DFT results

At the HSE level, the W_{Sc} defect in Al₇ScN₈ (Cm) (ordered alloy) (remark: spin-orbit coupling matters here, and is left out; less sure for a partly filled d or f shell; the host's gap may be too narrow) shows an ε(2+/3+) − Ev of 1.95 eV, an Ec − ε(2+/3+) of 3.42 eV, an ε(+/2+) − Ev of 2.57 eV, an Ec − ε(+/2+) of 2.81 eV, an ε(0/+) − Ev of 4.15 eV and a donor ionization energy (0/+) of 1.22 eV. At the r²SCAN level, O interstitial in 1:3:6 (In:Ga:Zn) amorphous In-Ga-Zn oxide (site relaxing to a peroxide at q = 0, d(O–Ga) = 1.92 Å and d(O–Zn) = 2.23 Å on the first O, d(O–Ga) = 1.92, 1.94 Å on the second) (remark: a learned potential made the glass; not checked against measurements, and a related check on crystals missed; one site in one model) shows an ε(2-/0) − Ev of 0.42 eV. According to r2SCAN+rVV10, free-standing InSe monolayer with an Sb adatom (remark: such values missed their lab check) has an ε(+/2+) − Ev of -0.39 eV, an Ec − ε(+/2+) of 2.46 eV, a CTL (+2/+1) w.r.t. vacuum of -6.66 eV, an ε(0/+) − Ev of 1.11 eV, a donor ionization energy (0/+) of 0.96 eV and a CTL (+1/0) w.r.t. vacuum of -5.16 eV. At the dielectric-dependent range-separated hybrid r2SCAN level, Au on Pt's site beside a vacancy of Se in free-standing monolayer 1T-PtSe2 (remark: such values missed their lab check) shows an ε(0/+) − Ev of 0.76 eV, a donor ionization energy (0/+) of 1.71 eV, a CTL (+1/0) w.r.t. vacuum of -5.68 eV, an acceptor ionization energy (-/0) of 1.53 eV, an Ec − ε(-/0) of 0.95 eV and a CTL (0/-1) w.r.t. vacuum of -4.91 eV. According to HISS, the Cᵢ defect in beta-Si₃N₄ (M_tot = 1 μ_B at q = +1, M_tot = 2 μ_B at q = 0, metastable state at q = +1) (remark: this method missed its lab check) has an ε(0/+) − Ev of 1.53 eV and a donor ionization energy (0/+) of 5.09 eV. At the DD-r2SCAN level, the S_{O} defect in monoclinic HfO₂ (O site, CN = 3 (Hf), d_avg = 2.08 Å, M = 0 μB (q = 0), 1 μB (q = -1)) shows an acceptor ionization energy (-/0) of 6.10 eV and an Ec − ε(-/0) of 0.48 eV. At the r²SCAN level, interstitial N in α-Al2O3 (R-3c) (in its lowest form at each charge) (remark: the same atoms are lower as another defect; a doubtful state; not checked against measurements) shows an ε(3-/-) − Ev of 5.04 eV, a shift per unit pressure of the (-1/-3) defect level measured from the valence band edge, ET − EV of 27 meV/GPa and a pressure coefficient of the depth of the (-1/-3) charge transition level below the conduction band edge of 23 meV/GPa. At the r²SCAN level, the F_{O} defect in ZrHfO₄ (Pc) (atomically ordered alloy, global-minimum geometry for each charge state q) (remark: one charge would lose its carrier to a band; not checked against measurements) shows an acceptor ionization energy (-/0) of 4.52 eV, a shift per unit pressure of the (0/-1) defect level measured from the valence band edge, ET − EV of 12 meV/GPa and a pressure coefficient of the depth of the (0/-1) charge transition level below the conduction band edge of 1 meV/GPa. At the r2SCAN with HSE06 band edges level, the Asᵢ defect in α-quartz SiO₂ (remark: a lower state may be missing; an unsure finite-size correction; the host's gap may be too narrow) shows an ε(2+/3+) − Ev of 1.27 eV, an Ec − ε(2+/3+) of 6.52 eV, an ε(0/2+) − Ev of 3.06 eV, an Ec − ε(0/2+) of 4.73 eV, an ε(3-/2-) − Ev of 7.21 eV and an Ec − ε(3-/2-) of 0.59 eV. At the HSE level, the Siᵢ defect in rutile MgF₂ (P4₂/mnm) (remark: a lower state may be missing; the host's gap may be too narrow; this method missed its lab check) shows an ε(2+/4+) − Ev of 4.54 eV, an Ec − ε(2+/4+) of 4.92 eV, an ε(+/2+) − Ev of 6.60 eV, an Ec − ε(+/2+) of 2.87 eV, an ε(0/+) − Ev of 6.93 eV and a donor ionization energy (0/+) of 2.53 eV. At the HSE level, interstitial Ir in wurtzite GaN (P63mc) (net spin 0 μB at charge +3 and 1 μB at charge +2, in a metastable form at charge +2) (remark: one charge is never the lowest (negative U)) shows an ε(2+/3+) − Ev of 1.69 eV and an Ec − ε(2+/3+) of 1.53 eV. According to HSE06 on r2SCAN geometries, an interstitial metal atom, Mo, in a-SiN:H with hydrogen concentration of 20 at.% (average of the lowest-energy sites of the cells) (remark: not checked against measurements; the glass is a bond-switching model; the guest binds to a flaw of the glass in some cells; charge or spin leaves the guest in some cells; inside a band) has an ε(3+/4+) − Ev of -0.03 eV. At the r²SCAN level, the V_{C} defect in 4H-SiC (ground-state structure at each charge state q) (remark: not checked against measurements) shows an ε(0/+) − Ev of 1.47 eV, a shift per unit pressure of the (+1/0) defect level measured from the valence band edge, ET − EV of -5 meV/GPa and a pressure coefficient of the depth of the (+1/0) charge transition level below the conduction band edge of 8 meV/GPa. According to r²SCAN, Te on O's site in beta-Ga2O3 (C2/m) (in its lowest form at each charge) (remark: not checked against measurements) has an ε(0/2+) − Ev of 1.35 eV, a shift per unit pressure of the (+2/0) defect level measured from the valence band edge, ET − EV of 17 meV/GPa and a pressure coefficient of the depth of the (+2/0) charge transition level below the conduction band edge of 28 meV/GPa. According to DD-r2SCAN, the Hᵢ-F_{O} complex in monoclinic ZrO₂ (ground-state structure at each charge state q) (remark: the pair may not be bound; not checked against measurements) has an ε(0/2+) − Ev of 4.15 eV, a shift per unit pressure of the (+2/0) defect level measured from the valence band edge, ET − EV of 8 meV/GPa and a pressure coefficient of the depth of the (+2/0) charge transition level below the conduction band edge of -6 meV/GPa. At the DD-RSH-CAM level, the Ruᵢ defect in rhombohedral AlF₃ (remark: a lower state may be missing; less sure for a partly filled d or f shell; the host's gap may be too wide; this method missed its lab check) shows an ε(4-/2-) − Ev of 14.41 eV and an Ec − ε(4-/2-) of 1.10 eV.